- sinoite (Si2N2O), (H_i + V_O) complex, charge -2, spin 1/2, about C1 symmetry, nucleus: Si with 1 H at 1.56 Å, 3 N at 1.89 to 2.03 Å and 1 Si at 2.29 Å, with the most spin: r²SCAN on HSE06 geometries net spin on the atom (in its Voronoi cell) 0.316 electrons
- β-Ga2O3:Ta (C2/m, [Ta] = 9.5×10²⁰ cm⁻³, on 2.5% of Ga sites), charge-neutral periodic doping, site bonded to 6 oxygen atoms, cell fixed to the undoped r2SCAN lattice, no spin-orbit interaction: TASK on r²SCAN geometries (remark: the same calculation in HSE06 missed its lab check) rise of the absorption edge (undoped host with as many electrons in rigid bands) 0.982 eV, optical effective mass (undoped host with as many electrons in rigid bands) 0.438 m_e, unscreened plasma energy (undoped host with as many electrons in rigid bands) 1.73 eV
- gas-phase dissociative ionization e⁻ + GeH2(OMe2) → GeH(OMe2) + H⁺ + 2 e⁻: ωB97M-V//ωB97X-D3(BJ) (remark: not checked against measurements) thermochemical threshold energy at 0 K 16.45 eV
- amorphous Ta2O5 film surface with an areal OH density of 4.7/nm², reaction [C5H13O2Si]* + Ru(tmm)(CO)3 → [C5H13O2Si]Ru(tmm)(CO)2* + CO (Ru(tmm)(CO)3 = tricarbonyl(trimethylenemethane)ruthenium) at a full inhibitor layer of trimethoxy(propyl)silane (bound by Si(nPr)(OMe)3 + H* → SiC5H13O2* + CH4O; 1.6 per nm²), less one molecule per cell,, surface cell area 1.27 nm²: optB88-vdW//r²SCAN+rVV10 (remark: not checked against measurements; an unconfirmed saddle; one patch of a glass that a learned potential made; the slab has a lower form) transition-state energy (relative to the separated reactants) 1.13 eV, activation barrier (from the adsorbed state) 1.95 eV
- CuAl2 (I4/mcm), P on Al's site: PBEsol + defect scattering theory (remark: not checked against measurements; another form has nearly the same energy) residual resistivity in the dilute limit (averaged over directions) 4.67 μΩ cm per at.%
- a free-standing (0001) film of 8 cation layers cut from α (corundum, R-3c) Al2O3, indexed on a 4.8 × 4.8 × 13.0 Å cell, with 1 HF taken up on each face per 20 Å² cell: r²SCAN+rVV10 (remark: not checked against measurements; sensitive to the arrangement of H; the k-mesh can miss a band edge) ionisation energy (mean of both faces) 9.52 eV, electron affinity (mean of both faces) 3.18 eV, calculated band gap (counting any surface states) 6.33 eV
- amorphous In-Ga-Zn-O (In:Ga:Zn = 10:1:1), In atom (neighbours O at 2.07, 2.09, 2.12, 2.18 and 2.22 Å; nearest metal Zn at 3.30 Å; 2.28 Å from the defect) at an O vacancy (charge +2; the missing O was bonded to 3 In and 1 Zn; nearest metals Zn at 2.1 Å, In at 2.2 Å, In at 2.3 Å, In at 2.3 Å and Ga at 3.4 Å): HSE06 ΔSCF on r²SCAN geometries (remark: not checked against measurements; a learned potential made the glass; without the cell's charged background, about 0.2 eV higher per unit of positive charge) core-level In 3d binding-energy shift (relative to its element's mean in the defect-free film) 0.29 eV
- HfSiO4 (I41/amd), Ti_Hf defect, under the most favourable growth conditions for the dopant, Δμ_Ti = -7.8 eV and Δμ_Hf = -9.45 eV relative to the elemental phases: r²SCAN with HSE06 band edges (remark: not checked against measurements) formation energy with Fermi level at valence band top (charge 0) 0.99 eV, formation energy with Fermi level at valence band top (charge -1) 5.16 eV, formation energy with Fermi level at valence band top (charge -2) 11.48 eV, formation energy with Fermi level in mid gap 0.99 eV
- gas-phase reaction TeCl(OH) → TeCl + OH: a collision-limit estimate on CCSD(T)//PBE0-D3(BJ) (remark: not checked against measurements; spin-orbit coupling is treated only roughly) log10 of an upper bound on the high-pressure rate constant in s⁻¹ (200 °C) -12.4, log10 of an upper bound on the high-pressure rate constant in s⁻¹ (300 °C) -7.4, log10 of an upper bound on the high-pressure rate constant in s⁻¹ (400 °C) -3.8
- Ir(111) with adsorbed C2H4 and no other surface species or termination layer, adsorbed without dissociation, 0.98/nm²: rev-vdW-DF2 shortest bond from adsorbate C to surface Ir 2.15 Å
- gas-phase EI fragmentation POCl3 + e⁻ → [POCl2]⁺ + Cl + 2e⁻: PBE0-D3(BJ)//ωB97X-D3(BJ) (remark: not checked against measurements) thermochemical threshold energy at 0 K 12.60 eV
- Mo at the Cu/β-Si3N4 coincidence phase boundary, (111) plane of Cu against (0001) plane of β-Si3N4, 1 solute per 0.50 nm², 9:1 surface unit cell match, twist angle 0°, Si3N4 strain -0.3% and -0.3%: PBEsol (remark: the same calculation in r2SCAN missed its lab check; an idealized interface, with no sites tried inside the Si3N4; the conductor would break within itself first; the fracture surfaces are metastable; includes a transfer of charge that parted faces wouldn't have) Rice-Wang change in the work of separation per solute atom (negative if embrittling) (solute on the Si3N4 fracture surface) -0.27 eV